{"compound": "Hf2TaMo3", "space_group": "Cmm2", "method": "r2SCAN", "electron-phonon coupling constant λ": 0.951, "electronic mean free path at T = 300 K [nm]": 3.452}
{"compound": "rocksalt indium phosphide", "method": "r2SCAN", "electron-phonon coupling constant λ": 1.287, "electronic mean free path at T = 300 K [nm]": 2.477}
{"compound": "InRhLi2", "space_group": "No. 216", "method": "PBEsol", "electron-phonon coupling constant λ": 0.256, "electronic mean free path at T = 300 K [nm]": 13.88}
{"compound": "silver", "space_group": "No. 225", "method": "r2SCAN", "electron-phonon coupling constant λ": 0.141, "electronic mean free path at T = 300 K [nm]": 49.39, "experiment": "electron–phonon coupling constant 0.1 (point-contact (transport-like) lambda, free-electron model, point-contact spectroscopy)"}
{"compound": "SnAl5", "space_group": "No. 65", "system": "cell parameters taken from Al5Ge", "method": "PBEsol", "electron-phonon coupling constant λ": 0.494, "electronic mean free path at T = 300 K [nm]": 15.51}
{"compound": "Al4Cu2Pt", "space_group": "No. 65", "method": "PBEsol", "electron-phonon coupling constant λ": 0.250, "electronic mean free path at T = 300 K [nm]": 21.80}
{"compound": "Zn2Ca", "space_group": "No. 74", "method": "r2SCAN", "electron-phonon coupling constant λ": 0.376, "electronic mean free path at T = 300 K [nm]": 7.742}
{"compound": "Zr3C2", "space_group": "No. 12", "system": "cell parameters taken from Ti3C2", "method": "PBEsol", "electron-phonon coupling constant λ": 0.403, "electronic mean free path at T = 300 K [nm]": 5.948}
{"compound": "AlPt2Sr2", "space_group": "No. 71", "method": "PBEsol", "electron-phonon coupling constant λ": 0.313, "electronic mean free path at T = 300 K [nm]": 10.50}
{"compound": "211 MAX phase vanadium aluminum carbide", "system": "ε_biax = -0.5% in the (10-10) plane", "method": "r2SCAN", "electron-phonon coupling constant λ": 0.359, "electronic mean free path at T = 300 K [nm]": 7.085}
{"compound": "Al9Nb2Mo", "space_group": "No. 69", "method": "r2SCAN", "electron-phonon coupling constant λ": 0.538, "electronic mean free path at T = 300 K [nm]": 4.115}
{"compound": "Nb2TaC3", "space_group": "Immm", "method": "r2SCAN", "electron-phonon coupling constant λ": 0.926, "electronic mean free path at T = 300 K [nm]": 3.497}
{"compound": "Cu2STe", "space_group": "P-4m2", "system": "+2.4% biaxial strain in the (100) plane, other dimensions held", "method": "PBEsol", "electron-phonon coupling constant λ": 0.459, "electronic mean free path at T = 300 K [nm]": 6.355}
{"compound": "W5Mo3", "space_group": "No. 65", "system": "cell parameters taken from Ta3W5", "method": "r2SCAN", "electron-phonon coupling constant λ": 0.332, "electronic mean free path at T = 300 K [nm]": 13.44}
{"compound": "Ga2Zr3Hf", "space_group": "No. 42", "method": "r2SCAN", "electron-phonon coupling constant λ": 0.527, "electronic mean free path at T = 300 K [nm]": 3.432}
{"compound": "MoTa2Nb", "space_group": "No. 216", "system": "cell parameters taken from NbW2Mo", "method": "PBEsol", "electron-phonon coupling constant λ": 0.575, "electronic mean free path at T = 300 K [nm]": 6.830}
{"compound": "Al2Au3Ta", "space_group": "No. 123", "method": "r2SCAN", "remark": "doubtful", "electron-phonon coupling constant λ": 0.575}
{"compound": "Al2Mo3Nb3", "space_group": "No. 25", "method": "r2SCAN", "remark": "doubtful", "electron-phonon coupling constant λ": 0.893, "electronic mean free path at T = 300 K [nm]": 1.467}
{"compound": "CaBa", "space_group": "No. 227", "method": "r2SCAN", "remark": "doubtful: two programs disagree under PBEsol", "electron-phonon coupling constant λ": 0.203}
{"compound": "L21 InPd2Y", "method": "PBEsol", "electron-phonon coupling constant λ": 0.617, "electronic mean free path at T = 300 K [nm]": 5.090}
{"compound": "VWCN", "space_group": "Amm2", "system": "on the lattice of NbWCN", "method": "PBEsol", "remark": "doubtful", "electron-phonon coupling constant λ": 0.096, "electronic mean free path at T = 300 K [nm]": 17.98}
{"compound": "Sc2GaAl", "space_group": "Pmma", "method": "r2SCAN", "electron-phonon coupling constant λ": 0.231, "electronic mean free path at T = 300 K [nm]": 9.118}
{"compound": "AgAuZr2", "space_group": "No. 25", "method": "r2SCAN", "electron-phonon coupling constant λ": 0.738, "electronic mean free path at T = 300 K [nm]": 2.786}
{"compound": "NaSrBa2", "space_group": "No. 65", "system": "cell parameters taken from Ba2SrCa", "method": "r2SCAN", "electron-phonon coupling constant λ": 0.362, "electronic mean free path at T = 300 K [nm]": 5.658}